Task: estimate the r2SCAN+rVV10 result for YbMn2Sb2 (space group P-3m1).
Answer: field gradient Vzz (Mn) -1.23 ×10²¹ V/m², field gradient's asymmetry (Mn) 0.00, quadrupole coupling size (Mn) 9.78 MHz, highest NQR line (Mn) 2.93 MHz, field gradient Vzz (Sb) -0.36 ×10²¹ V/m² and field gradient's asymmetry (Sb) 0.00

Task: estimate the r2SCAN result for FeCoRh (space group I4mm).
Answer: permittivity at 633 nm (ε1) -3.5 and permittivity at 633 nm (ε2) 25

Task: estimate the r2SCAN result for Hf3CuO (space group Cmcm).
Answer: interband ε2 (3 eV) 12 and interband ε2 (5 eV) 7.1

Task: estimate the r2SCAN+rVV10 shifted to the HSE06 gap result for Li4HgSb2 (space group R-3m).
Answer: calculated onset above band gap 0.96 eV, onset of direct absorption at 10 per μm 2.36 eV, direct absorption at 589 nm 2.0 per μm and efficiency of an ideal solar cell 0.5 μm thick by direct absorption 11.6 %

Q: What does r2SCAN+SOC give for Cu2SiTe3 (space group Cc)?
A: The valence split off energy is 0.49 eV, the valence spin splitting is 16 meV, the valence spin splitting coefficient α is 0.49 eV Å and the conduction spin splitting is 66 meV.

Q: What does r2SCAN give for Y3Rh2Ga9 (space group Immm)?
A: The elastic constant (C11) is 185 GPa, the elastic constant (C12) is 85.2 GPa, the elastic constant (C13) is 75.4 GPa, the elastic constant (C22) is 160 GPa, the elastic constant (C23) is 61.1 GPa and the elastic constant (C33) is 189 GPa.

Task: estimate the r2SCAN result for HfZrTiPd4As4 (space group Pm).
Answer: elastic constant (C11) 169 GPa, elastic constant (C12) 103 GPa, elastic constant (C13) 94.9 GPa, elastic constant (C22) 198 GPa, elastic constant (C23) 118 GPa and elastic constant (C33) 243 GPa

Q: What does r2SCAN give for Fr3NbF8 (space group I-42m)?
A: The hole mass (in the ab plane) is 42 m_e.

Q: What does r2SCAN give for iridium-193 Mössbauer spectra of Hf2Ni2Ir4B (space group I4/mmm)?
A: The isomer shift against Ir metal (Ir) is 0.45 mm/s.

Task: estimate the r2SCAN result for NiAs-type PtSn.
Answer: colour CIELAB (L*) 80, colour CIELAB (a*) 3, colour CIELAB (b*) -1 and colour CIELAB (C*) 3

Task: estimate the r2SCAN result for Sr2PtHfO6 (space group P21/c).
Answer: electrons per atom (filled shells, Pt 5d) 7.6, band centre from the valence band top (filled shells, Pt 5d) -3.84 eV, electrons per atom (filled shells, Hf 5d) 1.9, band centre from the valence band top (filled shells, Hf 5d) -3.94 eV, electrons per atom (filled shells, O 2p) 5.1 and band centre from the valence band top (filled shells, O 2p) -3.09 eV

Task: estimate the HSE06 result for Na2SrNpBr8 (space group P2/m).
Answer: calculated least direct gap 2.32 eV